Computed values

## SrHfB2C2 (P-3m1), (11-20) surface, 8.9 Å film
LDA results
density of states within about 0.2 eV of the Fermi level: 0.357 states/eV per atom

## CoAg2Al2 (#160)
r²SCAN+rVV10 results
density of states within about 0.2 eV of the Fermi level: 0.315 states/eV per atom
spin polarisation near the Fermi level: -6.40 %
largest spin moment on one atom: 1.706 μB

## Ta3Mo(1 0 0) (#139), slab thickness = 11.5 Å
LDA results
density of states within about 0.2 eV of the Fermi level: 1.093 states/eV per atom

## Sc3CuAl2, (101)-cut slab, thickness ≈ 12 Å, indexed as {310} in the underlying cubic cell, Mg substituted for the outermost Al
PBEsol results
density of states within about 0.2 eV of the Fermi level: 0.867 states/eV per atom

## Sc5MnCu4 (P4/mmm), (110) surface, 4.5 Å film
r²SCAN+rVV10 results
density of states within about 0.2 eV of the Fermi level: 0.829 states/eV per atom
spin polarisation near the Fermi level: -10.61 %
largest spin moment on one atom: 3.682 μB

## V5Pt4Ni (#123)
BEEF-vdW results
density of states within about 0.2 eV of the Fermi level: 0.891 states/eV per atom

## Er (P63/mmc)
HSE06 results
density of states within about 0.2 eV of the Fermi level: 0.589 states/eV per atom
spin polarisation near the Fermi level: -11.66 %
largest spin moment on one atom: 3.442 μB
experiment: ordered moment 9 μB (hcp, for Er, neutron diffraction)

## Ta5Ga3(1 0 1) (#140), slab thickness = 11.3 Å
rev-vdW-DF2 results
density of states within about 0.2 eV of the Fermi level: 0.844 states/eV per atom

## Cu2NiO3(0 1 0) (#59), slab thickness = 18.7 Å
PBEsol+SOC results
remark: not the ground state
density of states within about 0.2 eV of the Fermi level: 0.589 states/eV per atom
largest spin moment on one atom: 1.333 μB
largest orbital moment on one atom, in size: 0.122 μB

## Mg6In2N (Fm-3m), (111) surface, 20.4 Å film
r²SCAN+D3(BJ)-ATM+SOC results
density of states within about 0.2 eV of the Fermi level: 0.394 states/eV per atom

## LaAgAl4Ge2(10-10) (#166), slab thickness = 4.9 Å
LDA results
density of states within about 0.2 eV of the Fermi level: 0.609 states/eV per atom

## LaZnAl(1 1 0) (#12), slab thickness = 7.9 Å
r2SCAN results
density of states within about 0.2 eV of the Fermi level: 0.744 states/eV per atom

## RuNi2Cu (#187)
HSE06 results
density of states within about 0.2 eV of the Fermi level: 0.579 states/eV per atom
mean Fermi velocity: 5.629 10⁵ m/s

## NpAs(0 0 1) (#225), slab thickness = 8.6 Å
PBEsol+SOC results
density of states within about 0.2 eV of the Fermi level: 3.046 states/eV per atom
largest spin moment on one atom: 3.246 μB
largest orbital moment on one atom, in size: 3.872 μB

## Sn2MnTe4(1 1 0) (#12), slab thickness = 11.7 Å
TM results
density of states within about 0.2 eV of the Fermi level: 0.426 states/eV per atom
spin polarisation near the Fermi level: 10.23 %
largest spin moment on one atom: 3.792 μB

## orthorhombic WTe2, two-dimensional (2D) nanosheet, 2-layer
rev-vdW-DF2 results
density of states within about 0.2 eV of the Fermi level: 0.184 states/eV per atom

## Ta4Mo3 (#12)
r2SCAN results
density of states within about 0.2 eV of the Fermi level: 0.697 states/eV per atom

## CrCo5, (100)-cut slab, thickness ≈ 7 Å, indexed as {110} in the underlying cubic cell, Mn substituted for the outermost Co
LDA results
remark: doubtful
density of states within about 0.2 eV of the Fermi level: 1.490 states/eV per atom
spin polarisation near the Fermi level: -17.07 %
largest spin moment on one atom: 3.127 μB

## CrIr5(0 1 0) (#65), slab thickness = 17.0 Å
PBEsol results
density of states within about 0.2 eV of the Fermi level: 0.967 states/eV per atom
spin polarisation near the Fermi level: 17.85 %
largest spin moment on one atom: 1.100 μB

## Co4PdNi(0 1 0) (#38), slab thickness = 7.6 Å
HISS results
density of states within about 0.2 eV of the Fermi level: 0.186 states/eV per atom
spin polarisation near the Fermi level: 21.88 %
largest spin moment on one atom: 2.213 μB

## Mg8Ag6Sn, (10-11) film, about 13 Å thick (on the ordered crystal's own axes), with Pd for the outermost Ag
HSE06 results
density of states within about 0.2 eV of the Fermi level: 0.345 states/eV per atom

## La3Co2Si2N3(1 0 0) (#139), slab thickness = 3.8 Å
r2SCAN results
remark: doubtful
density of states within about 0.2 eV of the Fermi level: 0.459 states/eV per atom

## ScAuAg, (100)-cut slab, thickness of about 9 Å, with substitution of the outermost Ag by Zn
PBEsol results
density of states within about 0.2 eV of the Fermi level: 0.415 states/eV per atom

## ZrNi2Ga, (110) film, about 8 Å thick, with Al for the outermost Ga
r2SCAN results
density of states within about 0.2 eV of the Fermi level: 0.531 states/eV per atom

## Mg5Bi (#189)
PBEsol results
remark: doubtful
density of states within about 0.2 eV of the Fermi level: 0.521 states/eV per atom

## Ta5W3(1 1 0) (#123), slab thickness = 4.6 Å
r2SCAN results
remark: doubtful
density of states within about 0.2 eV of the Fermi level: 0.855 states/eV per atom

## AuCu2Zn, (110)-cut slab, ~9 Å slab cut parallel to {101} of the tetragonal parent structure, with Hg occupying the outermost Au sites
PBEsol results
remark: doubtful
density of states within about 0.2 eV of the Fermi level: 0.309 states/eV per atom

## Ca5Zn4Ga (P4/mmm), (110) surface, 10.2 Å film
LDA results
density of states within about 0.2 eV of the Fermi level: 0.742 states/eV per atom

## Rh4Co(1 1 0) (#87), slab thickness = 12.5 Å
PBEsol results
density of states within about 0.2 eV of the Fermi level: 1.571 states/eV per atom
spin polarisation near the Fermi level: -10.30 %
largest spin moment on one atom: 1.725 μB

## BaZn2Si2(1 0 0) (#139), slab thickness = 6.7 Å
r²SCAN+SOC results
density of states within about 0.2 eV of the Fermi level: 0.311 states/eV per atom

## La8PdSn2(0 0 1) (#12), slab thickness = 12.9 Å
r2SCAN results
density of states within about 0.2 eV of the Fermi level: 0.952 states/eV per atom

## LaSc5Rh4 (P4/mmm)
PBEsol results
remark: doubtful
density of states within about 0.2 eV of the Fermi level: 0.618 states/eV per atom